DFT results

Calculations on a Ga atom (neighbours O at 1.80, 1.87, 1.87 and 1.89 Å; nearest metal Ga at 3.12 Å; 3.16 Å from the defect) at interstitial H (charge 0; as H on metal; nearest metals Zn at 1.9 Å, In at 2.7 Å, Ga at 2.9 Å, Ga at 3.2 Å and In at 3.2 Å) in glassy InGaZnO4 with HSE06 on r²SCAN geometries (remark: a learned potential made the glass; the structure isn't a minimum in HSE06; this form is never the stable one in HSE06) yield a local s spin magnetization inside the PAW sphere of -0.001 electrons, an atomic p spin population (PAW sphere) of -0.001 electrons and a d-projected spin population within the atomic PAW sphere of 0.000 electrons.